Within r2SCAN+D3(BJ), the (100) surface of Ti4N3 (I4/mmm) (10.4 Å film) is found to have a N(E) within ~0.2 eV of E_F of 0.569 states/eV per atom. Within PBE0, BaSrW2O8 (#82) is found to have a computed energy gap of 6.86 eV. the Rb5ClI4 (001) surface (#71) (12.7 Å film) was studied in WC, where its ionization potential equals 4.55 eV. Neutral Ga_i in Ca2ZnGa6 (#12) (36-atom cell, from the pure elements) was studied in r²SCAN (remark: doubtful: two programs disagree under PBEsol), where its defect formation energy equals 1.03 eV.